Calculated properties

Compound, Space group, Functional, Remark, Hole mass (harmonic mean over directions) [m_e]
Bi2Sb2SeTe5, Pm, PBE+D3(BJ), doubtful: the gap is so narrow that the bands may be inverted, 0.066
InSbSe3, R3m, vdW-DF-cx, -, 0.374